Simulation summary

Crystal; System; Theory; Remark; Quadrupole coupling C_Q of ⁶⁷Zn [MHz]; Field-gradient asymmetry η
low-density a-InGaZnO4 (ρ = 5.53 g/cm³); "Zn atom (bonded to 4 O; 3.50 Å from the defect) at interstitial H (charge -1; as H on metal; nearest metals Ga at 1.6 Å, Zn at 2.0 Å, Ga at 2.6 Å, Zn at 3.1 Å and In at 3.2 Å)"; r²SCAN; "such values missed their lab check; a learned potential made the glass; usually not the lowest form at this charge"; 26.5; 0.63